Calculated properties

r2SCAN+rVV10 shifted to the HSE06 gap run on C12H16Cl4N2O6Pt (#2) finished: refractive index at 589 nm (at 44° from c) = 1.67, refractive index at 589 nm (at 27° from a) = 1.94, refractive index at 589 nm (nearly perpendicular to the ac plane) = 1.99
r2SCAN shifted to the HSE06 gap run on HfPtSi (#216) finished: direct absorption at 589 nm = 0.00 per μm, efficiency of an ideal solar cell 0.5 μm thick by direct absorption = 3.7 %
r2SCAN+rVV10 run on AgCu2Cl6 (#2) finished: elastic constant (C44) = 17.5 GPa, elastic constant (C55) = 9.5 GPa, elastic constant (C66) = 16.6 GPa, elastic constant (C14) = 3.1 GPa, elastic constant (C15) = 0.2 GPa, elastic constant (C16) = 3.3 GPa
r2SCAN+rVV10 run on C12H20N12Na2NiO18 (P-1) finished: net moment = 0.00 μB/atom
r2SCAN run on CaLaRh2Ga4 (Amm2) finished: nearest neighbours (Rh–Ga) = 2.53 Å, nearest neighbours (La–Rh) = 2.75 Å, nearest neighbours (Ca–Rh) = 2.83 Å
r2SCAN+U+rVV10 run on K2MnBr4 (#11) finished: electron density of states mass = 0.45 m_e, effective density of conduction states at 300 K = 7.5e+18 per cm³, distance to the next conduction band of its spin = 0.23 eV, hole mass = 3.6 m_e, hole density of states mass = 5.2 m_e, effective density of valence states at 300 K = 2.9e+20 per cm³
r2SCAN+rVV10 run on NbSe2S (#11) finished: permittivity at 633 nm (ε1) = 3.7, permittivity at 633 nm (ε2) = 6.1
r2SCAN+rVV10 run on NaLiPuBr6 (#163) finished: energy above hull = 4 meV/atom, cohesive energy = 3.37 eV/atom, density = 4.68 g/cm³, formation energy with spin-orbit coupling = -1.680 eV/atom